DFT results

crystal & space group & system & method & remark & equilibrium activation energy of diffusion by W vacancies, from its most stable site (W-rich) [eV] & equilibrium activation energy of diffusion by W vacancies, from its most stable site (C-rich) [eV] \\
\hline
hexagonal tungsten carbide (WC) & P$\bar{6}$m2 & chromium impurity atoms dissolved, chemical-potential range limited by precipitation of the pure elements or by vacancies forming spontaneously, without other compounds as competing phases & r2SCAN & this method missed its lab check & 10.13 & 9.67 \\